At the r2SCAN+rVV10 shifted to the HSE06 gap level, Sb2CNH3F14 (P21/m, No. 11) shows a n(589 nm, E ⊥ ab) of 1.43, a refractive index along the a axis at 589 nm of 1.43 and a refractive index n along [010] at λ = 589 nm of 1.44.